Computed values

When Cu (111)/LaOBr (001) is calculated with r2SCAN+rVV10 (remark: this method failed a lab check: a work of adhesion's change between two substrates), the work of separation W_sep is 0.420 J/m2, the Wad (capped at 2γ_metal) is 0.417 J/m2 and the contact angle θ is 141 deg. When the AlB2-type YbSi₂ (10-11)/orthorhombic Sb₂S₃ (100) interface is calculated with r2SCAN+rVV10 with HSE06 band edges (remark: this method failed a lab check: a barrier's change between two metals on one substrate), the electron barrier height is 0.260 eV and the hole barrier height is 1.52 eV.